DFT results

Formula & Functional & Result \\
\hline
trigonal MgI2(01-11)/cubic IrP3(100) interface & r2SCAN+rVV10 & work of separation 0.315 J/m²; shortest distance across 2.63 Å; interface dipole -0.385 eV \\
trigonal HfSe2(0001)/trigonal ZrSe2(0001) interface & r2SCAN+rVV10 with HSE06 band edges & valence offset (film less substrate) -0.0185 eV; conduction offset (film less substrate) 0.135 eV \\